Calculated properties

DD-PBE0 on HSE06 geometries run on wurtzite aluminum nitride in P6₃mc, N vacancy, charge 0, spin 1/2, about Cs symmetry, nucleus: Al with 3 N at 1.88 to 1.90 Å, with the most spin finished: ²⁷Al nuclear quadrupole coupling constant (NQCC) = 8.68 MHz, net spin within the atom's Voronoi cell = 0.171 electrons
HSE06 run on α-aluminum oxide in R-3c, Si replacing Al complexed with an O vacancy, charge 0, spin 1/2, about C1 symmetry, nucleus: Al with 5 O at 1.85 to 2.00 Å, 3.48 Å from the atom with the most spin (remark: this charge is never the stable one) finished: ²⁷Al nuclear quadrupole coupling constant (NQCC) = -3.07 MHz, η_Q = 0.72, net spin within the atom's Voronoi cell = 0.164 electrons, s-projected spin magnetization within the atom's PAW sphere = 0.028 electrons, p contribution to the site's PAW-sphere spin magnetisation = 0.034 electrons, d-projected spin magnetization within the atom's PAW sphere = 0.012 electrons
DD-PBE0 on HSE06 geometries run on IGZO in P2/m, Al replacing Zn complexed with N replacing O, Ga and Zn ordered in rows, charge +1, spin 1/2, on the O site with 2 Ga and 2 Zn at a mean 2.03 Å, about Cs symmetry, nucleus: Al with 4 O at 1.79 to 2.22 Å and 1 N at 1.91 Å, part of the defect, 1.91 Å from the atom with the most spin finished: ²⁷Al nuclear quadrupole coupling constant (NQCC) = 6.42 MHz, net spin within the atom's Voronoi cell = -0.005 electrons
DD-PBE0 on HSE06 geometries run on α-quartz silica, Al replacing Si, charge +1, spin 1, about C2 symmetry, nucleus: Al with 4 O at 1.67 to 1.80 Å, part of the defect, 1.8 Å from the atom with the most spin (remark: HSE06, which gave the structure, may spread the hole too far) finished: ²⁷Al nuclear quadrupole coupling constant (NQCC) = -17.4 MHz, net spin within the atom's Voronoi cell = -0.016 electrons
DD-PBE0 on HSE06 geometries run on diamond cubic silicon in Fd-3m, Al substitutional complexed with a Ga substitutional, charge -1, spin 1/2, about C3v symmetry, nucleus: Al with 3 Si at 2.41 Å and 1 Ga at 2.60 Å, part of the defect, 2.6 Å from the atom with the most spin finished: ²⁷Al nuclear quadrupole coupling constant (NQCC) = 11.0 MHz, net spin within the atom's Voronoi cell = 0.233 electrons